Within r2SCAN+rVV10, a surface Y atom (bonded to 4 O and 2 F; 1.0 Å below the surface's top heavy atom; one of 3 alike) of fluorinated bixbyite Y2O3(111) at a bridging F coverage of 3.1 nm⁻² is found to have a shortest Y-O bond distance of 2.14 Å, a distance from Y to its farthest bonded O neighbor of 2.36 Å, a shortest Y-F bond distance of 2.33 Å and a distance from Y to its farthest bonded F neighbor of 2.43 Å.
dissociative electron ionisation of an isolated MoCl2 molecule giving neutral MoCl, Cl⁺ and 2 outgoing electrons was studied in r2SCAN-D4//ωB97X-D3(BJ) (remark: not checked against measurements), where its thermodynamic energy threshold E_thr at 0 K equals 16.99 eV.
Ruddlesden-Popper Sr2TiO4 (stress-free, space group I4/mmm, the ideal Ruddlesden-Popper cell's axes a ≤ b) was studied in r2SCAN+rVV10, where its length of lattice vector a equals 3.876 Å, its length of lattice vector b equals 3.876 Å, its cell length c equals 12.556 Å and its volume per formula unit equals 94.31 Å3.
Within ωB97M-V/SMD//B3LYP-D4 with 12 explicit outer waters and a learned potential's vibrations, the aqueous conversion of [La(C6H5O7)(H2O)6] (capped square antiprismatic, singlet, ligand bound by 3 carboxyl O, protonated at alcohol O) to [La(C6H5O7)(H2O)6] (capped square antiprismatic, singlet, ligand bound by 1 alcohol OH and 2 carboxyl O, protonated at coordinated alcohol O) (ligand, in any protonation state: citrate) (remark: not checked against measurements; unsure by about 10 kJ/mol) is found to have a Gibbs energy change under standard-state conditions at 25 °C of 4.0 kJ mol⁻¹.
An In atom (bonded to 5 O; 3.92 Å from the defect) at interstitial H (charge -1; as H on metal; nearest metals Zn at 1.6 Å, Zn at 1.8 Å, In at 2.6 Å, In at 2.8 Å and Zn at 3.2 Å) in In-Zn-O in the amorphous phase (In:Zn at. ratio 1:1) was studied in LAK on r2SCAN geometries (remark: such values missed their lab check, which had only other elements; a learned potential made the glass; usually not the lowest form at this charge; includes a lasting rearrangement of the glass), where its QCC C_Q for In-115 equals -218 MHz.
Within RPBE//rev-vdW-DF2, the reaction SiBr* + H* → HBr* + Si* on Si-terminated NbSi2(10-12) (remark: the saddle has no imaginary mode on a rigid slab) is found to have an E_act vs. separately adsorbed reactants of 1.80 eV.
The reaction O-H* + IiPr → O* and (IiPr·H)* (IiPr = 1,3-diisopropylimidazol-2-ylidene) on amorphous SiO2 with 4.1 OH/nm² (A = 1.45 nm², P = 10 Pa) was studied in transition-state theory on ωB97M-V//r2SCAN+rVV10 (remark: r2SCAN+rVV10 missed its lab check on sticking probabilities; no saddle was found; one patch of a glass that a learned potential made; the product can fall back, so it assumes a further step that takes 1 s; the reference surface relaxed to a lower form; the slab has a lower form), where its log10 of the net turnover frequency in s⁻¹ at 150 °C, neglecting competing reactions equals 4.3, its log10 of the net turnover frequency in s⁻¹ at 250 °C, neglecting competing reactions equals 4.3, its log10 of the net turnover frequency in s⁻¹ at 350 °C, neglecting competing reactions equals 3.1 and its log10 of the net turnover frequency in s⁻¹ at 450 °C, neglecting competing reactions equals 0.6.
gaseous MoO2Cl(OtBu) (name: (tert-butoxo)chlorodioxomolybdenum) was studied in binary-encounter-Bethe (BEB) theory on Hartree-Fock orbitals with an ωB97M-V threshold (remark: not checked against measurements; Hartree-Fock's electronic state may differ from DFT's), where its electron-impact ionization rate constant (Maxwellian EEDF, Te = 2 eV) equals 1.5e-16 m³/s, its electron-impact ionization rate constant (Maxwellian EEDF, Te = 3 eV) equals 1.8e-15 m³/s, its electron-impact ionization rate constant (Maxwellian EEDF, Te = 5 eV) equals 1.6e-14 m³/s and its electron-impact ionization rate constant (Maxwellian EEDF, Te = 10 eV) equals 1.1e-13 m³/s.
Within optB88-vdW//r2SCAN+rVV10, the reaction Ru(dmbd)(CO)3 → C9H9O3Ru* + H* (by C-H scission, on the surface's metal atoms; Ru(dmbd)(CO)3 = tricarbonyl(2,3-dimethylbutadiene)ruthenium) on molybdenum (110) surface with an ordered (2×1) oxygen adlayer in three-fold hollows at half-monolayer coverage (in-plane cell area 1.12 nm²) (remark: r2SCAN+rVV10 missed its lab check on barriers; includes a rearrangement of the surface) is found to have an ETS − EIS, with the adsorbed state as initial state (IS) of 1.83 eV.
La in place of Zn at the 180° domain wall on (21-30) in wurtzite ZnO (an IDB* with a kink every 2½ cells, whose step moves those kinks, charge +1, one defect per 89 Å² of wall) was studied in LDA on r2SCAN+rVV10 geometries (remark: not checked against measurements), where its energy barrier for moving the defect-free domain wall over the same wall area equals 0.524 eV.
Within r2SCAN+rVV10, the band of the Si-Cl stretch of Cl bonded to Si (mixed with the motion of the slab's own bonds; one mode per cell) at the reacting site after the step SiH3Cl(g) → SiH3* + Cl* (at two bonded surface atoms (bare Si and bare Si)) on otherwise H-covered Si(110) (1.3 nm² cell) (remark: not checked against measurements; this method's intensities are noisy on Si and Ge, and weak ones by twofold or more; the product may have lower forms) is found to have an IR intensity per cell with the field normal to the surface of 5.3 km/mol.
The Ar interstitial (Ar_{i}) in AlN was studied in DFT-HSE06 (remark: the carriers may be the host's own; a lower state may be missing; this method missed its lab check), where its highest stable charge state equals 2 e and its minimum stable charge state equals 0.00 e.
Within DFT (LDA), tetragonal (P42/nmc) HfO2 (clamped to the polar phase's (101) plane at -2% biaxial strain, in its own lowest orientation) (remark: not checked against measurements) is found to have a pseudocubic short-axis length of 4.878 Å, a middle pseudocubic lattice parameter of 5.028 Å and a maximum pseudocubic lattice parameter of 5.119 Å.
Cl on O's site in amorphous In-Ga-Zn oxide (In:Ga:Zn = 1:2:1) (at an O site originally bonded to Ga at 1.84 Å, Ga at 1.87 Å, Zn at 2.33 Å, Fermi level at the conduction band minimum, against ½Cl2 and ½O2) was studied in DFT-r2SCAN (remark: a learned potential made the glass; not checked against measurements; one site in one model), where its charged-state formation energy (q = +1) equals 0.87 eV and its charged-state formation energy (q = -1) equals 2.84 eV.
Within ωB97M-V//ωB97X-D3(BJ), the gas-phase dissociative ionization e⁻ + SiH3(hmds) → SiH3 + hmds⁺ (rearranged) + 2 e⁻ (hmds: bis(trimethylsilyl)amido) (remark: not checked against measurements) is found to have a thermodynamic energy threshold E_thr at 0 K of 10.19 eV.
t-phase HfO2 (P42/nmc) with 3.12% Mg (cation-site basis) and 1.56% compensating O vacancies (O-site basis) (-2% biaxial strain relative to the polar phase's (001) plane, lowest-energy orientation for this phase, one Hf31MgO63 SQS cell) was studied in DFT-r2SCAN (remark: not checked against measurements; the tetragonal cell has distorted in this method), where its pseudocubic short-axis length equals 4.927 Å, its middle pseudocubic lattice parameter equals 5.134 Å and its maximum pseudocubic lattice parameter equals 5.245 Å.
an overlayer of N atoms on HfSi(210) (Si termination, b < c < a) (slab cell with a surface area of 1.07 nm²) was studied in RPBE//rev-vdW-DF2 (remark: not checked against measurements; the surface itself rearranges; lies above a mixture of thinner and denser layers in rev-vdW-DF2; may be far too high, as forms that rebuild the surface were set aside), where its average formation energy per adsorbate with respect to N2 gas, 15.0 adsorbates/nm² equals -0.60 eV.
Within DFT-PBEsol, F on O's site in a stack of amorphous HfO2 between W(110) electrodes (2.1 Å from the electrode's outer plane at interface 1, at a site bonded to 1 Hf + 3 W, 8.8×10¹³ per cm²) (remark: one site in one model; the defect moves or rebonds away from this site; not checked against measurements) is found to have a defect formation energy at the electrode Fermi level, referenced to F2 and O2 molecules of 0.32 eV.
Within ωB97M-V/SMD//B3LYP-D4 with 12 explicit outer waters and a learned potential's vibrations, the aqueous conversion of [TiO(OH)3]⁻ (tetrahedral, singlet) to [TiO(OH)3(H2O)]⁻ (trigonal bipyramidal, singlet) (water in the balanced reaction taken as liquid) (remark: not checked against measurements; unsure by about 10 kJ/mol) is found to have a Gibbs energy change under standard-state conditions at 25 °C of 17.0 kJ mol⁻¹.
Within r2SCAN + T-matrix and Boltzmann transport, a vacancy on O's site in MgO (+2 charge state, excluding phonon scattering by free carriers) (remark: this method missed its lab check on dopants that give free carriers; the defect's scattering is probably a little low; a lower structure may have been missed; this charge state may not be the stable one) is found to have a n_defect for a 10% reduction in κL at room temperature of 3.7e+19 cm^-3 and a n_defect for a 50% reduction in κL at room temperature of 5.6e+20 cm^-3.
an isolated pair of neutral Ne and Cd atoms (lowest electronic state found, classical scattering by the repulsive part of the potential, by centre-of-mass energy) was studied in scalar-relativistic MP2 (remark: not checked against measurements), where its σMT(E = 100 eV) equals 3.44 Å², its σMT(E = 300 eV) equals 1.99 Å², its σMT(E = 1000 eV) equals 0.980 Å² and its σMT(E = 3000 eV) equals 0.459 Å².
the elementary step *SiH3 → *SiH2 + *H over Sc/Si-terminated ScSi(010) (lattice parameters ordered c < a < b) was studied in RPBE//rev-vdW-DF2 (remark: not checked against measurements; the program warned about an electronic state), where its reaction energy for separately adsorbed reactants and products equals -0.03 eV.
Within a collision-limit estimate on ωB97M-V//PBE0-D3(BJ), the gas-phase reaction Ta(SiH3)F4 → TaF4 + SiH3 (remark: not checked against measurements) is found to have a log10 of an upper bound on the high-pressure rate constant in s⁻¹ at 200 °C of -6.3, a log10 of an upper bound on the high-pressure rate constant in s⁻¹ at 300 °C of -2.0 and a log10 of an upper bound on the high-pressure rate constant in s⁻¹ at 400 °C of 1.0.
gaseous CCl3CH2 was studied in ωB97M-V//ωB97X-D3(BJ) (remark: not checked against measurements), where its adiabatic electron affinity for forming the anion as weakly bound fragments equals 3.48 eV.